First-principles data

Task: estimate the DFT (PBEsol) result for monoclinic BaBiO3 (C2/m) ((001)-plane biaxial strain: +2%, cell clamped out of plane) (remark: doubtful: the gap is so narrow that the bands may be crossed or inverted).
Answer: calculated band gap 0.02 eV